Computed values

## an O vacancy near the interface of monoclinic HfO2(001) on amorphous SiO2, 2.2 Å into the amorphous SiO2 from interface 1, total charge 0, reaction: among the atoms of Si-Si + a free H atom, a step that breaks Si-Si and Si-O and forms Si-H
DFT (r2SCAN) results
remark: one path at one site in one model; a more direct path may be much lower; not checked against measurements
backward barrier: 1.35 eV

## Ga DB backed by three N atoms near the GaN(1-100)/SiO2 interface, 0.7 Å into the GaN from interface 1, total charge 0, reaction: Ga• + H2 → Ga-H + H
DFT (r2SCAN) results
remark: one path at one site in one model; the end was held apart, and is no minimum; a doubtful saddle; no saddle lies above both ends; not checked against measurements
backward barrier: 0.00 eV

## an O vacancy near the interface of amorphous Al2O3 on amorphous SiO2, 0.5 Å into the amorphous SiO2 from interface 1, total charge +1, reaction: H in the O vacancy → the vacancy + H on a nearby anion
hybrid DFT (HSE06) results
remark: one path at one site in one model; more than one step, with one saddle converged; the products have a lower arrangement; not checked against measurements
backward barrier: 0.42 eV

## silicon (100)-(2×1) with a single hydrogen on each dimer atom, etch step (*Si)2(*SiH)SiF + HF(g) + HF(g) → (*Si)2SiF2 + *SiH2 + HF(g) (HF breaking the Si-Si dimer bond, with a second HF as the proton's relay), 1.18 nm² cell
r2SCAN+rVV10 results
remark: this method missed its lab check on barriers; other bonds change too
reverse activation energy from the adsorbed products: 0.57 eV

## regular O atom near the a-HfO2/a-InGaZnO4 interface, 5.7 Å into the amorphous HfO2 from interface 1, total charge +1, reaction: O-H → H on another O, sought towards the channel's middle
hybrid DFT (HSE06) results
remark: one path at one site in one model; an end point may not be fully relaxed; the path dips below its end; not checked against measurements
backward barrier: 0.30 eV
reaction energy ΔE_r (E_FS − E_IS): 0.31 eV

## a Si dangling bond (backed by two Ge and one Si) near the interface of HfO2/SiO2 on Si0.75Ge0.25(001) strained to Si, 0.6 Å into the Si0.75Ge0.25 from interface 4, the lower (001) face of Si0.75Ge0.25 against SiO2, total charge 0, reaction: Si-H + HF → Si-F + H2
HISS results
remark: one path at one site in one model; the products have a lower arrangement; not checked against measurements
backward barrier: 2.06 eV
reaction energy ΔE_r (E_FS − E_IS): -0.19 eV

## α-cristobalite SiO2(101) with 4.9 single silanols per nm², reaction O-Sn(NMe2)3* → O-Sn(NMe2)(NMeCH2)* + HNMe2 (hydrogen transfer between ligands; following O-H* + Sn(NMe2)4 → O-Sn(NMe2)3* + HNMe2; the grafted Sn is bonded to one O of the surface), 1.63 nm² cell
ωB97M-V//r2SCAN+rVV10 with a CCSD(T) cluster correction results
remark: not checked against measurements; a lower path may exist; other bonds change too
reverse activation energy from the adsorbed products: 2.32 eV

## N3≡Ga• dangling bond near the Si3N4/Al0.25Ga0.75N polar-face interfaces, 0.6 Å into the Al0.25Ga0.75N from interface 1, the metal face, (0001), of Al0.25Ga0.75N against Si3N4, total charge 0, reaction: Ga• + H2O → Ga-OH + H
LC-ωPBE results
remark: one path at one site in one model; the bonds that change differ from those named; a higher saddle may be missing; the products have a lower arrangement; not checked against measurements
backward barrier: 0.80 eV